DFT results

Within DD-PBE0 on HSE06 geometries, a silicon-for-nitrogen substitution (Si_N) in gallium nitride (GaN) (charge 0, spin 1/2, about C1 symmetry, nucleus: Ga with 3 N at 1.95 Å and 1 Si at 2.22 Å, 2.22 Å from the atom with the most spin) is found to have a ⁶⁹Ga quadrupole coupling constant of -16.9 MHz and an integrated spin magnetization in the atom's Voronoi volume of 0.001 electrons.